Calculated properties

DFT (r2SCAN) run on an extra Cl atom in amorphous Al60Ti40, in one cell, at the highest saddle of the easiest endless path, with nearby atoms Ti 2.29, Ti 2.30, Ti 2.32, Al 2.39, Al 2.40 Å away, without zero-point energy (remark: not checked against measurements; the chain of hops may not join up in DFT; for H in metallic glasses such barriers are mostly above the measured ones; a learned potential made the glass) finished: activation energy Qp for permeation from gaseous Cl2 on a per-atom basis = 1.53 eV
r²SCAN+rVV10 run on Ag_3 on β-Si3N4(10-10) (4.5 NH2 nm⁻² and 4.5 NH nm⁻²), lowest total energy among the structures sampled, no cluster-surface reaction (remark: this method missed its lab check; may include a change of the surface itself) finished: energy to remove one atom from the cluster as an isolated adatom = 1.07 eV
r²SCAN+rVV10 with HSE06 band edges run on stibnite Sb2S3 [Pnma], interstitial Pt (remark: a lower state may be missing) finished: ZPL energy for electron capture by the +4 charge state = 1.03 eV
HISS run on quartz (SiO2) [P3221], Zr_{Si}-Ga_{Si} complex, M_tot = 2 μ_B at q = +1, M_tot = 1 μ_B at q = 0, metastable state at q = +1 (remark: the same atoms are lower as another defect; such values missed their lab check) finished: energy of the effective phonon mode at charge +1, 1D configuration coordinate for the +1/0 transition = 26 meV, E_rel (q = 0, from the q = +1 geometry) = 1.57 eV, HR factor, q = 0, starting at the q = +1 geometry = 41, energy of the effective phonon mode at charge 0, 1D configuration coordinate for the +1/0 transition = 32 meV, emission linewidth at 0 K for electron capture by the +1 charge state = 0.63 eV
transition-state theory on r²SCAN+rVV10 run on a single W adatom on Cu(111) with Mg in a quarter of its top layer (remark: not checked against measurements; functionals disagree on its spin; the added element's arrangement is assumed) finished: single-path hopping rate in the most favourable direction at 25 °C = 0.0048 s⁻¹, single-path hopping rate in the most favourable direction at 100 °C = 4.3 s⁻¹, single-path hopping rate in the most favourable direction at 250 °C = 10000 s⁻¹, single-path hopping rate in the most favourable direction at 400 °C = 760000 s⁻¹
HSEsol run on ZrSiO4 [I41/amd], Al on Si's site next to P on Si's site, in its lowest form at each charge (remark: not checked against measurements) finished: minimum principal component of the elastic dipole tensor for q = 0 (positive = expansive) = 3.3 eV, intermediate eigenvalue of the elastic dipole tensor in charge state 0 (positive for lattice expansion) = 3.3 eV, highest principal component of the elastic dipole tensor, P_max (charge state 0, positive for expansion of the host) = 6.1 eV
HSE06//r²SCAN+rVV10 run on initially bare Si(111), with adatoms and rest atoms (2×2), after adsorbing 3.9 I per nm², 1.53 nm² cell (remark: a rebuilt layer, which a real surface needn't reach; r2SCAN+rVV10 missed its lab check on level shifts) finished: HOMO level of the slab's upper half relative to vacuum = -5.70 eV, lowest unoccupied state in the upper half of the slab, referenced to the vacuum level = -4.10 eV
DFT (r2SCAN) run on ordered Hf0.5Zr0.5O2 [Pc], H_{i}-W_{Hf} complex, M_tot = 1 μ_B at q = 0, M_tot = 2 μ_B at q = -1, metastable state at q = -1 (remark: such energies were too low in their lab check) finished: vertical photoionization energy for electron emission from charge state -1 = 2.32 eV